tetragonal SnZn₂SiAs₄ (I4̄)
functional: DFT-HSE06
volume: 23.5 Å³/atom

monoclinic Au₆Pt₂Pd₁₉O₃₀ (C2/m)
functional: DFT-r2SCAN
net magnetic moment: 0.00 μB/atom

Co2(TeO3)F2 (Pnma)
functional: r2SCAN+U
largest atomic moment: 2.62 μB
magnetisation: 0.00 T
lead of parallel spins over the best other order: -9 meV per magnetic atom

rhombohedral Pt₃B₂ (R3̄c)
functional: DFT-r2SCAN
formation energy: -0.25 eV/atom

Zr3AlC (Cmcm)
functional: anisotropic Eliashberg theory in r2SCAN
superconducting temperature by anisotropic Eliashberg theory in r2SCAN, with any correction for spin-orbit coupling: 0.6 K

(101̄0) cinnabar-type HgSe surface
functional: r2SCAN+rVV10
ionization energy: 5.68 eV
measured: HgSe (F-43m): ionisation energy 5.8 eV (photoelectric threshold)

rhombohedral AlOs₄Si₃ (R3)
functional: r2SCAN, from the Fermi surface
mean plasma frequency: 2.55 eV

(100) triclinic SiPF₇ surface (P1)
functional: r2SCAN+rVV10
surface energy: 0.10 J/m2

TiTaO4 (Pmc21)
functional: DFT-PBEsol
net magnetic moment: 0.16 μB/atom

monoclinic SnTi₃O₇ (P2₁/m)
functional: DFT-HSE06
computed band gap: 2.64 eV

AgZn2InTe4 (I-42m), (001) surface
functional: r2SCAN+rVV10
surface energy: 0.47 J/m2

GdYH2O2 (P-4m2), temperature: 300
functional: DFT-HSE06
remark: without scattering by spins
lattice thermal conductivity in its best direction at 300 K by the Boltzmann equation in HSE06: 22.94 W/(m K)
mean lattice thermal conductivity with one isotope of each element at 300 K by the Boltzmann equation in HSE06: 22.20 W/(m K)
lattice thermal conductivity along a at 300 K by the Boltzmann equation in HSE06: 22.94 W/(m K)
lattice thermal conductivity along b at 300 K by the Boltzmann equation in HSE06: 22.94 W/(m K)
lattice thermal conductivity along c at 300 K by the Boltzmann equation in HSE06: 20.03 W/(m K)